First-principles data

KHSe (P21/m); PBE0 (remark: doubtful: it relaxed to a cell whose proportions differ from the given one's by over 8%; without LO-TO splitting); highest optical phonon frequency at Γ 2380 cm⁻¹
PtCoAl (Pnma); MACE-MPA-0 (machine-learned potential) (remark: without LO-TO splitting); highest optical phonon frequency at Γ 297 cm⁻¹